Calculated properties

Rh(CH$_{2}$CHCH$_{2}$)(CO)$_{2}$* dissociation into Rh(CO)$_{2}$* and CH$_{2}$CHCH$_{2}$* on Rh(111) by harmonic transition-state theory on RPBE//rev-vdW-DF2 (remark: a ligand is bound by another atom than usual; DFT didn't follow the whole path) -> log10 of the reverse rate coefficient in s⁻¹ per surface site at 300 °C, for unit coverages of the reacting species 7.0